Computed values

We ran transition-state theory on rev-vdW-DF2//r²SCAN+rVV10 (no better than guessing on published processes) on the initial uptake of bis(ethylcyclopentadienyl)ruthenium after the inhibitor benzotriazole (100 Pa; a layer with a one-molecule gap in each cell wherever it stays) on bare Ru(0001) vs. methylated a-SiO$_2$ as a SiOCH model (2.8 nm⁻² Si-CH$_3$, 1.4 nm⁻² OH) (precursor partial pressure 10 Pa) (remark: this method missed its lab check on sticking probabilities; first steps on ideal surfaces, not a film's selectivity; one patch of a glass that a learned potential made; the slab may have a lower form; this approach missed its lab check on selectivity; uptake on Ru(0001) may be too high; uptake on SiOCH may be too high) and found that its orders of magnitude by which uptake on Ru(0001) is faster than on SiOCH at 250 °C is 17.8 and its orders of magnitude by which uptake on Ru(0001) is faster than on SiOCH at 350 °C is 15.0.